Mo2V2S3Se5 (P3m1), Bi substituting for V (next to 6 Se), 1 in 6
functional: r2SCAN+D3(BJ)
density of states within about 0.4 eV of the Fermi level: 0.251 states/eV per atom
spin polarisation near the Fermi level: 16.84 %
net spin moment of the cell: 5.108 μB
largest spin moment on one atom: 1.175 μB

BaCd₂ (Imma), strontium-on-barium substitution (SrBa), 1/8 substitution
functional: HSEsol
density of states within about 0.4 eV of the Fermi level: 0.633 states/eV per atom

LaAuZnAs₂ (P3m1)
functional: r2SCAN+D3(BJ)-ATM+SOC
density of states within about 0.4 eV of the Fermi level: 0.083 states/eV per atom

Ba₂Pt₃PdGe₄ (P-4m2), neutral platinum vacancy (VPt) (4-fold site), 30-atom supercell
functional: DFT (PBEsol)
density of states within about 0.4 eV of the Fermi level: 0.544 states/eV per atom

La₄PdZn (P4/mcc)
functional: DFT (r2SCAN)
remark: doubtful: it relaxed to a cell whose proportions differ from the given one's by over 8%
density of states within about 0.4 eV of the Fermi level: 1.211 states/eV per atom

Hf₂Ni₁₂Si₇ (P-3), arsenic-on-silicon substitution (AsSi) (6-fold site), 1/14 substitution
functional: DFT (r2SCAN)
remark: doubtful: the average over energy may be far from the value at the Fermi level itself, and can even change the other way
density of states within about 0.4 eV of the Fermi level: 0.493 states/eV per atom

CaPt₂ZnSi (P4/nmm), neutral zinc vacancy (VZn), 30-atom supercell
functional: optB88-vdW
density of states within about 0.4 eV of the Fermi level: 0.451 states/eV per atom

Y₂Rh₅P₂ (P4/mmm), neutral yttrium vacancy (VY) (16-fold site), 36-atom supercell
functional: DFT (r2SCAN)
density of states within about 0.4 eV of the Fermi level: 0.500 states/eV per atom

Au4In4Bi3Sb (Cm)
functional: DFT (r2SCAN)
density of states within about 0.4 eV of the Fermi level: 0.396 states/eV per atom

Pt₃SSe₃Te₂ (Cm), bismuth-on-tellurium substitution (BiTe) (site 2 of 2), 1/12 substitution
functional: r2SCAN+D3(BJ)
density of states within about 0.4 eV of the Fermi level: 0.209 states/eV per atom

Hf₄ZnInN₂ (P-6m2)
functional: DFT-LDA
density of states within about 0.4 eV of the Fermi level: 0.335 states/eV per atom

SrAs₃ (C2/m), germanium-on-arsenic substitution (GeAs) (6-fold site), with 8.33% germanium
functional: hybrid DFT (HSE06)
density of states within about 0.4 eV of the Fermi level: 0.114 states/eV per atom

SrCuMnSe₃ (P2₁/m)
functional: DFT (PBEsol)
density of states within about 0.4 eV of the Fermi level: 0.395 states/eV per atom
spin polarisation near the Fermi level: 77.17 %
largest spin moment on one atom: 3.696 μB

Cs₂Cu₂CrTe₄ (C2/m)
functional: DFT (r2SCAN)
density of states within about 0.4 eV of the Fermi level: 0.392 states/eV per atom
spin polarisation near the Fermi level: 12.16 %
largest spin moment on one atom: 3.352 μB

Ti12ZnGa3 (P4/mmm)
functional: r2SCAN+SOC
density of states within about 0.4 eV of the Fermi level: 1.067 states/eV per atom

TiNb3C2P2 (P3m1), Bi substituting for P (next to 3 Nb and 3 Ti), 1 in 8
functional: optB88-vdW
density of states within about 0.4 eV of the Fermi level: 0.311 states/eV per atom